Computed values

LuSi (Cmcm), randomly distributed Si_Lu substitutional defects, c = 6.2/100 per lattice site, or 12% relative to Lu sites only by DFT (PBEsol) (remark: many defects may have changed form on relaxing) -> typical d$_{NN}$(Lu–Lu) 3.42 Å, typical separation of Lu from its nearest Si neighbour 2.82 Å, typical d$_{NN}$(Si–Si) 2.42 Å